Calculated properties

[PET-MAD-S 1.6 (machine-learned potential)] InH₂F (space group P4/mmm): lowest optical phonon at the zone centre (negative if imaginary) = 79.96 cm⁻¹
[PBE] ordered Mg₀.₅Zn₀.₅O (space group R3m), +1.5% equibiaxial strain in (0001), other strain components zero: lowest optical phonon at the zone centre (negative if imaginary) = 123.1 cm⁻¹, mean electronic relative permittivity = 3.894
[MACE-MPA-0 (machine-learned potential)] NbTiC₂ (space group P4/mmm), external pressure of 1.5 GPa: lowest optical phonon at the zone centre (negative if imaginary) = 214.1 cm⁻¹
[PET-OMat-S (machine-learned potential)] ordered Zr₀.₂₅Hf₀.₇₅N (space group C2/m): lowest optical phonon at the zone centre (negative if imaginary) = 114.1 cm⁻¹
[rVV10] GaB₂N₃ (space group Fmm2): lowest optical phonon at the zone centre (negative if imaginary) = 116.1 cm⁻¹
[PBE] CuPt-ordered In₀.₅Ga₀.₅P (space group R3m), -3.6% equibiaxial strain in (10-10), other strain components zero: lowest optical phonon at the zone centre (negative if imaginary) = 54.39 cm⁻¹
[PBE+U] Ti₂GeO₆ (space group C2): lowest optical phonon at the zone centre (negative if imaginary) = 87.20 cm⁻¹
[LAK] Pd₂Si (space group Fm-3m): lowest optical phonon at the zone centre (negative if imaginary) = 176.0 cm⁻¹